Simulation summary

At the r2SCAN level, MnFe6B2 (Immm) shows a mean Bader atomic volume of manganese of 11.0 Å3, a mean Bader atomic volume of iron of 10.9 Å3 and a mean Bader atomic volume of boron of 8.6 Å3.